First-principles data

Al3La3LiSe12Te2Y3 (20-21) [P3] was studied in r²SCAN+rVV10, where its surface energy γ equals 0.7 J/m².

Al10Ga2MgNiSc (001) [P4mm] (spin-unpolarized) was studied in PBEsol, where its surface energy γ equals 0.8 J/m².

Within r2SCAN, the (20-21) surface of BeTaN2 [P63mc] is found to have a surface energy γ of 1.6 J/m².

The (120) surface of Ti5Si4 [Pnma] was studied in r2SCAN, where its surface energy γ equals 2.1 J/m².

CP6Y8 (100) [Fm-3m] was studied in r2SCAN, where its surface energy γ equals 0.8 J/m².

The (010) surface of CaAlTiN3 [Cc] was studied in PBEsol, where its surface energy γ equals 1.6 J/m².

AsSbSiZn (021) [Cc] was studied in r2SCAN (remark: may be polar), where its surface energy γ equals 0.8 J/m².

Within r²SCAN+D4, orthorhombic germanium monosulfide (100) is found to have a surface energy γ of 0.2 J/m².

HfSr2Te4 (001) [Pbam] was studied in r²SCAN+rVV10, where its surface energy γ equals 0.5 J/m².

The (01-18) surface of TbScSe2 [R-3m] was studied in r2SCAN, where its surface energy γ equals 0.6 J/m².

AlInLi2 (01-15) [R-3m] was studied in r2SCAN, where its surface energy γ equals 0.6 J/m².

Within r²SCAN+rVV10, AsCa2LiS4Y2 (201) [C2/m] is found to have a surface energy γ of 0.7 J/m².

Within r2SCAN, cubic hafnium(IV) nitride (211) (remark: may be polar) is found to have a surface energy γ of 2.2 J/m².

CHfTa (01-13) [P3m1] was studied in r2SCAN, where its surface energy γ equals 2.5 J/m².

FeRuSiTi (331) [F-43m] (spin-unpolarized) was studied in r2SCAN (remark: may be polar), where its surface energy γ equals 3.1 J/m².

As4Hf3 (211) [I-43d] was studied in r2SCAN, where its surface energy γ equals 0.9 J/m².

Within r2SCAN, Al2HgSb4Si (100) [I-4] (remark: perhaps lowered by a distortion) is found to have a surface energy γ of 0.6 J/m².

BaCu2Zn9 (001) [I41/amd] was studied in r2SCAN, where its surface energy γ equals 1.1 J/m².

Within r2SCAN, the (100) surface of HfZrOsPdSb2 [Pmm2] is found to have a surface energy γ of 1.9 J/m².

Within r²SCAN+rVV10, AsBi2 (010) [Imma] is found to have a surface energy γ of 0.4 J/m².

AlCs3O3 (11-1) [C2/m] was studied in r2SCAN, where its surface energy γ equals 0.2 J/m².

The (110) face of Be3V2O8 (beryllium orthovanadate) [P-4] was studied in r2SCAN (remark: may be polar), where its surface energy γ equals 1.6 J/m².

Cu3GaS4 (110) [I-42m] was studied in r2SCAN, where its surface energy γ equals 0.6 J/m².

Ge5O12Pb (0001) [P-31m] was studied in r2SCAN (remark: may be polar), where its surface energy γ equals 1.7 J/m².

INSeSnTh (102) [P4/nmm] was studied in r2SCAN, where its surface energy γ equals 0.5 J/m².

Within r2SCAN, Al6Ca2Cu3Zn8 (1-10) [P-1] is found to have a surface energy γ of 1.1 J/m².

IrScTe (110) [Pnma] was studied in r²SCAN+rVV10, where its surface energy γ equals 1.0 J/m².

Within r2SCAN, the (001) surface of Co2Pt3 [I4/mmm] is found to have a surface energy γ of 1.6 J/m².

B2F7NO (110) [P1] was studied in r²SCAN+rVV10 (remark: perhaps lowered by a distortion), where its surface energy γ equals 0.2 J/m².

The (001) face of CaGa2O4 (calcium gallate) [Pnma] was studied in r2SCAN, where its surface energy γ equals 1.2 J/m².

Within r2SCAN, Bi2CuO12Sr2Ti3 (201) [C2] (remark: may be polar) is found to have a surface energy γ of 1.0 J/m².

CdHg2S3 (100) [C2] was studied in r2SCAN, where its surface energy γ equals 0.3 J/m².